Compound	Space group	Case	Method	Result	experiment
orthorhombic Au3RuLa4	Pmm2, No. 25	-	DFT-HSE06	N(E) within ~0.2 eV of E_F 0.582 states/eV per atom	-
orthorhombic MnS2	Fmm2, No. 42	-	DFT-PBEsol	N(E) within ~0.2 eV of E_F 0.542 states/eV per atom; avg. Fermi velocity v_F 2.661 10⁵ m/s; spin polarisation near the Fermi level 88.99 %; largest on-site spin moment 1.163 μ_B	MnS2 (pyrite, Pa-3): ordered moment 5 μB (for Mn)
tetragonal CuGdMg2	I4/mmm, No. 139	in the Mg2GdAg lattice	DFT-r2SCAN	magnetic moment 0.00 μB/atom	-
triclinic C8H10N2O6	P1, No. 1	uniaxial strain ε = -2.4% along [100]	PET-MAD-S 1.6+D3(BJ) (machine-learned potential)	elastic strain energy 0.306 meV/atom; uniaxial normal stress (compression negative) -0.387 GPa	-